## 4H-silicon carbide, Os substituting for Si, polytype: 4H, site: Si (k), charge: +1, electron spin: 1/2, symmetry: ~Cs
DD-PBE0 on HSE06 geometries results
sum of C atomic spin populations: 0.21 electrons
sum of Os atomic spin populations: 0.63 electrons
sum of Si atomic spin populations: 0.16 electrons